Formula	Case	Method	Remark	Result
Si(100)-(2×1), with one Br on each dimer atom	one impact of a neutral 25 eV Cl atom, incident along the normal, on a line that passes 0.93 Å from Br 2.1 Å above the top and 0.70 Å from Si at the top, slab at 0 K	PBEsol on r²SCAN geometries	not checked against measurements; one trajectory, not a mean	lasting energy change of the relaxed slab holding the Cl and whatever left it, at rest, relative to the untouched slab and the free projectile 2.54 eV
slab of Si0.5Ge0.5(100)-(2×1) with one Cl at each end of every surface dimer	one impact of a neutral 25 eV Kr atom, incident along the normal, aimed at a point 0.1 Å from the highest Si atom, on a line that passes 0.64 Å from Cl 1.9 Å above the top and 0.10 Å from Si at the top, slab at 0 K	DFT-r2SCAN	not checked against measurements; one trajectory, not a mean	E(relaxed slab) + E(departed species at rest) − E(initial slab) − E(free projectile) 5.27 eV
bare amorphous Al2O3	one impact of a neutral 15 eV Ar atom, incident along the normal, aimed at a point 0.1 Å from the highest atom, which is O, on a line that passes 0.10 Å from O at the top and 1.49 Å from Al 0.5 Å below the top, slab at 0 K	RPBE on r²SCAN geometries	not checked against measurements; one trajectory, not a mean; a learned potential made the glass	E(relaxed slab) + E(departed species at rest) − E(initial slab) − E(free projectile) 1.95 eV
fluorinated monoclinic HfO2 (-111) with 18.3 fluorine atoms per square nanometre, after 4.6 replacements per square nanometre of an O atom by 2 fluorine atoms	one impact of a neutral 25 eV Ar atom, incident along the normal, aimed at a point 0.1 Å from the highest Hf atom, on a line that passes 1.35 Å from F 1.2 Å above the top and 1.67 Å from F 1.0 Å above the top, slab at 0 K	PBEsol on r²SCAN geometries	not checked against measurements; one trajectory, not a mean	E(relaxed slab) + E(departed species at rest) − E(initial slab) − E(free projectile) 1.61 eV
pristine amorphous InGaZnO4 surface	one impact of a neutral 35 eV Ar atom, incident along the normal, aimed at a point 0.1 Å from the middle of the widest gap between the top atoms, on a line that passes 1.13 Å from O 1.8 Å below the top and 1.83 Å from Zn 2.4 Å below the top, slab at 0 K	r²SCAN+rVV10 on r²SCAN geometries	not checked against measurements; one trajectory, not a mean; a learned potential made the glass	E(relaxed slab) + E(departed species at rest) − E(initial slab) − E(free projectile) 3.21 eV
a-SiO2 (free OH areal density 1.4 nm⁻²)	one impact of a neutral 25 eV O atom, incident along the normal, aimed at a point 0.1 Å from the highest Si atom, on a line that passes 1.28 Å from O at the top and 1.96 Å from H 0.1 Å above the top, slab at 0 K	PBEsol on r²SCAN geometries	not checked against measurements; one trajectory, not a mean; a learned potential made the glass	E(relaxed slab) + E(departed species at rest) − E(initial slab) − E(free projectile) 2.00 eV
Cl-terminated Ge(100)-(2×1) (one Cl per dimer atom)	one impact of a neutral 25 eV Ar atom, incident along the normal, on a line that passes 0.71 Å from Ge 2.6 Å below the top and 1.29 Å from Ge 4.0 Å below the top, slab at 0 K	PBEsol on r²SCAN geometries	not checked against measurements; one trajectory, not a mean	E(relaxed slab) + E(departed species at rest) − E(initial slab) − E(free projectile) 1.88 eV